DFT results

Task: estimate the DFT-PBEsol result for monoclinic In₄N₃Cl₃ [Cm] (+1% biaxial strain in the (001) plane).
Answer: mean atomic volume 20.8 Å3/atom

Task: estimate the DFT-PBE result for ScInN2 [Pm] (remark: doubtful: it includes the strain energy of another functional's geometry).
Answer: formation energy from the elements -0.75 eV atom⁻¹

Task: estimate the Tersoff (force field) result for orthorhombic ordered Ge₀.₃₇₅Si₀.₆₂₅ [Cmm2] (+1.6% uniaxial strain along [010]).
Answer: mean atomic volume 21.1 Å3/atom

Task: estimate the DFT-PBE result for orthorhombic NbMnBC [Pnma].
Answer: net magnetic moment μ 0.00 Bohr magnetons per atom

Q: What does Stillinger-Weber (force field) give for trigonal ordered Cd₀.₅Zn₀.₅S [P3m1] (-2% biaxial strain in the (11-20) plane)?
A: The energy difference ΔE with respect to the unstrained lattice is 8.715 meV atom⁻¹ and the mean biaxial stress (tension positive) is -3.218 GPa.

Task: estimate the DFT-PBEsol result for a sheet of InSe (+0.8% uniaxial strain in its plane, at right angles to a shortest lattice vector).
Answer: energy difference ΔE with respect to the unstrained lattice 0.304 meV atom⁻¹ and 2D uniaxial stress σ (positive in tension) 0.398 N/m

Task: estimate the DFT-PBE result for tetragonal TiTa₃O₈ [P4/mmm] (remark: doubtful).
Answer: net magnetic moment μ 0.12 Bohr magnetons per atom

Task: estimate the DFT-PBEsol result for orthorhombic Cr₂MoCN₂ [Amm2] (at 2 GPa).
Answer: length of lattice vector a 2.658 angstrom, b-axis length 2.738 angstrom, cell parameter along the c axis 14.13 angstrom, calculated density 7.751 g/cc, average nearest-neighbor distance 2.044 angstrom and minimum first-shell coordination distance d_min of N 2.032 angstrom